Calculated properties

adsorbate-free Ge(100) with buckled Ge-Ge dimers in a p(2×2) arrangement, surface Ge atom (bonded to 3 Ge, and to O of the adsorbate; 0.7 Å below the adsorbate-free surface's top heavy atom) beside intact adsorbed AlMe2(OiPr), θ = 0.78 nm⁻² | HSE06 ΔSCF on r2SCAN+rVV10 geometries (remark: its lab check passed, but had no case like this; a 3p hole stands in for the 3d one) | core-level Ge 3d5/2 binding energy (from the vacuum level of the adsorbate-free surface, calibrated to one measured line) 34.22 eV | core-level Ge 3d5/2 binding-energy shift (relative to the substrate's own line) 0.40 eV
bare Co(0001), Ge atom (in GeH3; bonded to 3 H, and to 3 Co of the surface) of the adsorbed product of the step GeH4 → GeH3* + H*, coverage 1.19 per nm² | PBEsol ΔSCF on r2SCAN+rVV10 geometries (remark: its lab check passed, but had no case like this; a 3p hole stands in for the 3d one; the product may have lower forms) | core-level Ge 3d5/2 binding energy (from the Fermi level, calibrated to one measured line) 29.22 eV